loss of one I atom from adsorbed SiH3I to the Cu(111) surface, leaving SiH3* and I*
functional: harmonic transition-state theory on optB88-vdW//rev-vdW-DF2
remark: the same calculation in rev-vdW-DF2 missed its lab check on barriers
log10 k_f(200 °C) in s⁻¹: 12.2
log10 k_f(300 °C) in s⁻¹: 12.3
log10 k_f(400 °C) in s⁻¹: 12.3
log10 of the reverse reaction rate per site in s⁻¹ at unit coverages and 300 °C: 2.9
log10 of the reaction probability per incident gas molecule at 300 °C: -0.1